DFT results

compound; space group; case; functional; remark; effective activation energy for diffusion along c via the Ca antisite-vacancy pair at 300 °C (formation + migration) [eV]
CaSi2; R-3m; 0.2 at% Ca above stoichiometry; r2SCAN + dilute-defect thermodynamics; "this method missed its lab check on diffusion in compounds; a lower path may exist; may not be converged with the cell's size"; 4.41